* NaLiSb2Se4 (Pmm2), 1/1 SL: revTPSS (remark: doubtful: the gap is so narrow that the bands may be inverted) effective mass of electrons 0.05 m_0
* MoSe2, sheet, two layers, turned 180°, Se over a hollow: vdW-DF ionization potential 5.29 eV
* Cd4TeSSe2 (P3m1), 1 + 1 superlattice: Stillinger-Weber (force field) volume per atom 28.4 Å^3/atom
* LiScSeS (P-6m2), 1/1 SL: HSE06 calculated electronic band gap 1.76 eV
* CoNiSi2Ge2 (P4/mmm), 2 + 2 superlattice: PBEsol crystallographic density Dx 6.415 g/cc, mean nearest-neighbour (NN) spacing 2.361 Å, unit-cell edge length a 3.875 Å, lattice parameter c 11.00 Å, mean separation ⟨d⟩ between silicon and its 10 closest neighbors 2.565 Å, mean separation ⟨d⟩ between germanium and its 10 closest neighbors 2.628 Å
* WRu2Co (P-6m2): LDA net magnetic moment μ 0.26 μ_B/atom
* Al2LaSbO6 (P4/mmm), 1 + 1 superlattice: PBEsol (remark: doubtful) harmonic mean of the directional hole effective masses 1.122 m_0
* CdHgZn2S2Se2 (P3m1), 3/3 SL: PET-OMAD-S (machine-learned potential) volume per atom 23.6 Å^3/atom
* Sb2SeTe2, sheet, two monolayers in the same orientation, selenium above antimony: HSE06 calculated min. direct gap 0.687 eV
* ZnCdHg2S4 (Pm), 2 + 2 superlattice: PBEsol (remark: doubtful: the gap is so narrow that the bands may be inverted) harmonic mean of the directional hole effective masses 0.130 m_0
* InGaTe2, sheet, double layer, interlayer rotation 180°, Te–Te eclipsed across the interface: HSE06@PBE (remark: doubtful) ionization potential 5.38 eV
* NbWSe2S2 (P-6m2), 4/4 SL: PBE+D3(BJ) calculated electronic band gap 0.00 eV
* AlGaN2 (P3m1), 2 + 2 superlattice: PET-OMat-S (machine-learned potential) volume per atom 11.2 Å^3/atom
* WSSe, sheet, two layers, parallel, S over Se: HSE06 (remark: doubtful) ionization potential 4.82 eV
* AlGaAs2 (P3m1), 1/1 SL: PBEsol crystallographic density Dx 4.451 g/cc, mean nearest-neighbour (NN) spacing 2.460 Å, unit-cell edge length a 4.011 Å, lattice parameter c 6.600 Å, mean separation ⟨d⟩ between gallium and its 4 closest neighbors 2.466 Å, mean separation ⟨d⟩ between aluminum and its 4 closest neighbors 2.459 Å
* B2S2Te, sheet, parallel-stacked bilayer with S directly above non-interfacial S: PBE+D3(BJ) unit-cell edge length a 3.098 Å, mean nearest-neighbour (NN) spacing 2.043 Å, distance between the outermost atomic planes 16.07 Å, spacing d between monolayer centers in the bilayer 9.586 Å
* NaLiNb2O6 (R3), 2/2 SL: PET-OMAD-S (machine-learned potential) volume per atom 11.4 Å^3/atom
* MoSSe, sheet, two monolayers in the same orientation, selenium above sulfur: PBE calculated electronic band gap 0.98 eV
* Ga4P2AsSb (I-4): PET-OMat-S (machine-learned potential) E_form -0.30 eV per atom
* GeBi2Te4, sheet: PET-OMat-S (machine-learned potential) (remark: doubtful: it includes the strain energy of another functional's geometry) E_form -0.18 eV per atom
* TaNbMo2S8 (Pm), 2/2 SL: rVV10 volume per atom 19.2 Å^3/atom
* MnFeNi2 (I-4m2): PBEsol (remark: not the ground state) E_form 0.05 eV per atom
* PdPtGeSi (P21), 2/2 SL: PBEsol density of states N(E) averaged over approximately EF ± 0.4 eV 0.302 states/eV per atom
* GaS, sheet, two layers, turned 180°, S over Ga: PBE+D3 E_vac − E_CBM 3.92 eV